Computed values

We ran PBE+D3(BJ) on Sn3S2Se4 (C2/m) (C2/m order with 33% unlike pairs) and found that its formation energy is -0.4 eV per atom.
We ran CHGNet 0.3.0 (machine-learned potential) on B2 ZnAg (remark: without LO-TO splitting) and found that its highest zone-center phonon is 102 cm⁻¹.